DFT results

According to rSCAN, a two-dimensional crystal of ZrPbBr$_{6}$ (-3% in-plane biaxial strain) has an IP of 7.19 eV.
According to revPBE, a two-dimensional crystal of V$_{2}$Sn$_{3}$O$_{8}$ has an IP of 5.51 eV.
According to DFT-LDA, a two-dimensional crystal of ordered Cd$_{0.75}$Zn$_{0.25}$Br$_{2}$ (constrained to the Cd$_{3}$ZnCl$_{8}$ lattice) has an IP of 6.84 eV.
According to DFT (PBE), a two-dimensional crystal of aluminum chloride (+2% in-plane biaxial strain) has an IP of 8.04 eV.
At the HSE06@PBE level, a two-dimensional crystal of ordered W$_{0.75}$Mo$_{0.25}$S$_{1.75}$Te$_{0.25}$ (-1.2% in-plane biaxial strain) (remark: doubtful) shows an IP of 5.44 eV.
At the r2SCAN meta-GGA level, a two-dimensional crystal of manganese(II) chloride shows an IP of 6.80 eV.
According to DFT-LDA, a two-dimensional crystal of SbBiSeTe$_{2}$ (remark: doubtful) has an IP of 5.29 eV.
According to DFT (PBEsol), a two-dimensional crystal of germanium selenide (uniaxial strain of +2.25% parallel to the shortest primitive vector, no Poisson relaxation) has an IP of 4.54 eV.
At the HSE06 hybrid DFT level, a two-dimensional crystal of ZrSeTe (remark: doubtful) shows an IP of 6.07 eV.
According to HSE06 hybrid DFT, a two-dimensional crystal of tungsten disulfide (-1% in-plane biaxial strain) has an IP of 6.05 eV.
At the RPBE level, a two-dimensional crystal of indium monoselenide shows an IP of 5.84 eV.
At the DFT (PBE) level, a two-dimensional crystal of WSSe (remark: doubtful) shows an IP of 5.05 eV.
At the HSE06@PBE level, a two-dimensional crystal of zirconium disulfide (uniaxially strained in-plane by +4.8%, normal to a shortest lattice vector, remaining dimensions unchanged) shows an IP of 6.95 eV.
At the DFT-LDA level, a two-dimensional crystal of molybdenum trisulfide shows an IP of 6.46 eV.
According to DFT (PBE), a two-dimensional crystal of cobalt chloride (+1.2% in-plane biaxial strain) has an IP of 6.37 eV.
At the DFT (PBEsol) level, a two-dimensional crystal of Sn$_{3}$ZrS$_{8}$ (-2.4% in-plane biaxial strain) shows an IP of 6.38 eV.